Computed values

Within RPBE, the (11-20) surface plane of CdAlSbTe (R3m, No. 160) is found to have a DFT-RPBE adsorption energy E_ads of H of 0.45 eV.
Within RPBE, the (0001) surface plane of 1T-SiTe2 is found to have a DFT-RPBE adsorption energy E_ads of H of 0.75 eV.